[GW (G0W0@HSE06)] Cu2InGaTe4 (space group I-42m): quasiparticle weight at valence top = 0.76, quasiparticle weight at conduction bottom = 0.78
[GW (G0W0@HSE06)] weberite-type Ag2Te2O7: quasiparticle weight at valence top = 0.73, quasiparticle weight at conduction bottom = 0.80
[GW (G0W0@r2SCAN)] AgC12N2H8Cl (space group C2): quasiparticle weight at valence top = 0.76, quasiparticle weight at conduction bottom = 0.79
[GW (G0W0@r2SCAN)] CuYS2 (space group Pnma): quasiparticle weight at valence top = 0.72, quasiparticle weight at conduction bottom = 0.78
[GW (G0W0@r2SCAN)] CuYSrTe2Se (space group Cmcm): quasiparticle weight at valence top = 0.75, quasiparticle weight at conduction bottom = 0.78
[GW (G0W0@r2SCAN)] AgCuIn2S4 (space group I-4): quasiparticle weight at valence top = 0.68, quasiparticle weight at conduction bottom = 0.77
[GW (G0W0@r2SCAN)] ZnCu2GeTe2S2 (space group C2): quasiparticle weight at valence top = 0.69, quasiparticle weight at conduction bottom = 0.73
[GW (G0W0@HSE06)] kesterite Cu2ZnSnSe4 (space group I-4): quasiparticle weight at valence top = 0.73, quasiparticle weight at conduction bottom = 0.78
[GW (G0W0@r2SCAN)] Cu6TaVSe8 (space group P-4m2): quasiparticle weight at valence top = 0.72, quasiparticle weight at conduction bottom = 0.68, calculated band gap with spin-orbit coupling = 1.63 eV
[GW (G0W0@HSE06)] TaMnRuGe (space group F-43m): quasiparticle weight at valence top = 0.77, quasiparticle weight at conduction bottom = 0.81
[GW (G0W0@r2SCAN)] AgHg2GaS4 (space group I-42m): quasiparticle weight at valence top = 0.73, quasiparticle weight at conduction bottom = 0.77
[GW (G0W0@r2SCAN)] stannite CuZn2GaSe4 (space group I-42m): quasiparticle weight at valence top = 0.72, quasiparticle weight at conduction bottom = 0.79
[GW (G0W0@HSE06)] HgAg2GeTe4 (space group I-4): quasiparticle weight at valence top = 0.75, quasiparticle weight at conduction bottom = 0.76
[GW (G0W0@r2SCAN)] RhSiTe (space group P21/c): quasiparticle weight at valence top = 0.76, quasiparticle weight at conduction bottom = 0.76
[GW (G0W0@r2SCAN)] Cu2Ga2SeS3 (space group C2): quasiparticle weight at valence top = 0.72, quasiparticle weight at conduction bottom = 0.79
[GW (G0W0@r2SCAN)] delafossite copper tantalum nitride (space group R-3m): quasiparticle weight at valence top = 0.71, quasiparticle weight at conduction bottom = 0.77